Computed values

r2SCANh run on triclinic Cl2 Fe1 N3 S1 Se1 (space group No. 2) finished: calculated band gap = 1.14 eV